DFT results

the gas-phase dissociation SiHFCl → SiHCl + F | CCSD(T)//ωB97X-D3(BJ) (remark: not checked against measurements) | bond dissociation energy at 0 K 5.10 eV
H atom loss from gaseous InH(NH₂) to form In(NH₂) | PBE0-D3(BJ)//ωB97X-D3(BJ) (remark: not checked against measurements) | bond dissociation energy at 0 K 1.06 eV
InGaZnO₄ (amorphous, low density, 4.75 g/cm³), Zn atom (bonded to 4 O; 3.54 Å from the defect) at an O vacancy (charge 0; the missing O was bonded to 1 In and 2 Ga; nearest metals Ga at 1.5 Å, In at 1.9 Å, Ga at 2.7 Å, Zn at 3.2 Å and Zn at 3.3 Å) | DFT-r2SCAN (remark: such values missed their lab check; a learned potential made the glass) | quadrupole coupling C_Q of ⁶⁷Zn 46.0 MHz | field-gradient asymmetry η 0.49
InAs (F-43m), coherent twin boundary on (111), a rotation twin, with 10×10²⁰ free electrons per cm³ | HSE06 on r2SCAN geometries (remark: not checked against measurements; the cell has little or no gap) | fault energy 21.2 mJ/m²
β-Si₃N₄(0001) surface with 6.0 NH₂ groups and 6.0 NH groups per nm², etch step (*N)2(*NH)SiBr + H2O(g) → (*N)2SiBr(OH)···*NH2 (H2O adding across the Si-N back bond (to *NH)), 1.50 nm² slab model | r2SCAN+rVV10 (remark: not checked against measurements) | adsorption energy before reaction (negative if bound) -0.55 eV
surface reaction CH₃_ads → CH₂_ads + H_ads on TiN(100), N/Ti termination | rev-vdW-DF2 (remark: not checked against measurements) | reaction energy (each species adsorbed separately) 1.52 eV
Si₂₇C₁₈O₄₅H₅₄ model of organosilicate glass (SiCOH) with a methyl-to-silicon ratio of 2:3, one Cl2 molecule, lowest-energy site in one cell, centered 2.81 Å from the nearest atom of the pristine glass, shortest contact Cl–O 2.67 Å | PBE0-D3(BJ) on r2SCAN+rVV10 geometries (remark: not checked against measurements; the glass is a bond-switching model; for the intact gas, which may also react with the glass) | solution energy (from the free gas, negative if bound) -0.41 eV
gas-phase ion-pair process e⁻ + HfCl(OH) → HfCl⁺ + OH⁻ + e⁻ | CCSD(T)//ωB97X-D3(BJ) (remark: not checked against measurements; the spin-orbit correction may lower a closed shell slightly too much) | thermochemical threshold energy at 0 K 11.11 eV